The (100) surface of Hg2ZnSe2S (Cmc21) was studied in r2SCAN+rVV10, where its IP equals 5.8 eV.